Calculated properties

Calculations on the reaction Si-N + H2S → Si-SH + H-N of one molecule with one Si-N bond in amorphous Si2N2O (at one 1.87 Å bond picked for a low transition state and for a low product, with the attacked Si bonded to 1 O and 3 N, and the leaving N to 3 Si at angles of 89° and 153° to the bond) with PBE0-D3(BJ) on r2SCAN+rVV10 geometries (remark: a learned potential made the glass; a higher saddle may lie on the way) yield a theoretical Eg(Γ) at the transition state of 5.14 eV.
With PBE0-D3(BJ) on r2SCAN+rVV10 geometries, we obtain for the reaction Se-Se + H2O → Se-OH + H-Se of one molecule with one Se-Se bond in amorphous As2Se3 (at one 2.36 Å bond picked as typical, with the attacked Se bonded to 1 Se and 1 As, and the leaving Se to 1 Se and 1 As at an angle of 108° to the bond) (remark: a learned potential made the glass; the highest of 2 saddles) a theoretical Eg(Γ) at the transition state of 2.44 eV.
With PBE0-D3(BJ) on r2SCAN+rVV10 geometries, we obtain for the reaction Ge-S + NH3 → Ge-NH2 + H-S of one molecule with one Ge-S bond in a-GeS2 (attack on the Ge of an GeS3 unit at one 2.15 Å bond chosen for a low saddle point, leaving S shared by 2 Ge with a bridging angle of 105°) (remark: a learned potential made the glass; the highest of 2 saddles) a theoretical Eg(Γ) at the transition state of 3.01 eV.
With r2SCAN+rVV10, we obtain for the reaction Ca-O + H2 → Ca-H + H-O of one molecule with one Ca-O bond in amorphous CaMgSi2O6 (at one 2.33 Å bond picked as typical, with the attacked Ca bonded to 8 O, and the leaving O to 1 Si, 1 Mg and 2 Ca at angles of 84°, 91° and 140° to the bond) (remark: a learned potential made the glass) a theoretical Γ-point band gap of the cell before the molecule is introduced of 4.73 eV, a theoretical Eg (supercell, Γ, pre-reaction complex) of 4.80 eV, a theoretical Eg(Γ) at the transition state of 4.41 eV and a theoretical zone-centre energy gap of the cell at the product geometry of 4.40 eV.
With r2SCAN+rVV10, we obtain for the reaction Ge-Se + H2 → Ge-H + H-Se of one molecule with one Ge-Se bond in a-GeSe2 (attack on the Ge of an GeSe3 unit at one 2.53 Å bond chosen for a low saddle point, leaving Se shared by 2 Ge with a bridging angle of 89°) (remark: a learned potential made the glass) a theoretical Γ-point band gap of the cell before the molecule is introduced of 1.28 eV, a theoretical Eg (supercell, Γ, pre-reaction complex) of 1.27 eV, a theoretical Eg(Γ) at the transition state of 1.41 eV and a theoretical zone-centre energy gap of the cell at the product geometry of 1.25 eV.
Calculations on the reaction Si-CH3 + H2S → Si-SH + CH4 of one molecule with one Si-CH3 bond in organosilicate glass (SiCOH) with CH3/Si = 1 (Si22C22O33H66 model) (one bond selected for low ETS, r = 1.85 Å, θ(Si–C–X) = 111°/111°/113°, nearest neighbors of attacked Si: 2 O and 2 C, of leaving C: 3 H and 1 Si) with r2SCAN+rVV10 (remark: the glass is a bond-switching model) yield a theoretical Γ-point band gap of the cell before the molecule is introduced of 5.89 eV, a theoretical Eg (supercell, Γ, pre-reaction complex) of 5.38 eV, a theoretical Eg(Γ) at the transition state of 4.28 eV and a theoretical zone-centre energy gap of the cell at the product geometry of 5.25 eV.
With PBE0-D3(BJ) on r2SCAN+rVV10 geometries, we obtain for the reaction Si-O + HBr → Si-Br + H-O of one molecule with one Si-O bond in a-Hf2Si2O5N2 (attack on the Si of an SiO4 unit at one 1.64 Å bond chosen for a low saddle point, leaving O shared by 2 Si with a bridging angle of 135°) (remark: a learned potential made the glass; the molecule splits at another bond first) a theoretical zone-centre energy gap of the cell at the product geometry of 4.97 eV.
With PBE0-D3(BJ) on r2SCAN+rVV10 geometries, we obtain for the reaction Si-CH3 + CH3OH → Si-OCH3 + CH4 of one molecule with one Si-CH3 bond in a-SiC:H with 42 at.% H (modeled as Si40C44H60) (a single Si–C bond of 1.87 Å picked for a low-lying TS, where the attacked Si has 1 H and 3 C neighbours and the leaving C has 3 H and 1 Si, inclined at 107°, 112° and 114° to the bond) (remark: the glass is a bond-switching model) a theoretical Γ-point band gap of the cell before the molecule is introduced of 4.32 eV, a theoretical Eg (supercell, Γ, pre-reaction complex) of 4.32 eV, a theoretical Eg(Γ) at the transition state of 4.29 eV and a theoretical zone-centre energy gap of the cell at the product geometry of 4.33 eV.